* OH-terminated α-cristobalite SiO2(101) with 4.9 single Si-OH groups per nm², band of the Si-O stretch of OH bonded to Si (mixed with the motion of the slab's own bonds; 4 modes per cell) at the reacting site after the step O-HfCl3* + glycol → O-HfCl2(OCH2CH2OH)* + HCl (earlier: HfCl4 binds at O-H and loses Cl as HCl), in-plane cell area of 1.6 nm²: DFT (PBEsol) (remark: another conformer than in r2SCAN+rVV10; the product may have lower forms) mean bond distance of the stretching bonds 1.626 Å
* β-Si3N4(0001) with NH2 and NH coverages of 6.0 and 6.0 nm⁻², band of the C-C stretch of CH3 bonded to C (mixed with the skeletal bend at C bonded to three C and Hf; one mode per cell) at the reacting site after the step N-H* + Hf(MeCp)2Me(OMe) → N-Hf(MeCp)2(OMe)* + CH4, in-plane cell area of 1.5 nm²: r2SCAN+rVV10 (remark: the product may have lower forms) mean bond distance of the stretching bonds 1.495 Å, Cartesian force constant of the bonded pair projected onto the bond axis 21.9 eV/Å², contrib. of named motion to band 40 %
* bare Si(100), with buckled dimers (p(2×2)), band of the C-H stretch of CH bonded to two C and Hf (5 modes per cell) at the reacting site after the step HfCp(NMe2)3 → Hf(C5H5)(NMe2)2* + NMe2*, 1.2 nm² cell: DFT (PBEsol) (remark: the product may have lower forms) mean bond distance of the stretching bonds 1.094 Å
* a-InGaZnO4 (6.9 OH/nm²), band of the Ga-O stretch of O bonded to Ga and Si (mixed with the symmetric Si-C stretch of CH3 bonded to Si; Si-O stretch of O bonded to Ga and Si; one mode per cell) at the reacting site before the step O-H* + O-SiMe2(NMe2)* → (O)2SiMe2* + HNMe2 (earlier: SiMe2(NMe2)2 binds at O-H and loses NMe2 as HNMe2), in-plane cell area of 1.2 nm²: DFT (PBEsol) (remark: one small patch, and a learned potential made the glass) mean bond distance of the stretching bonds 1.801 Å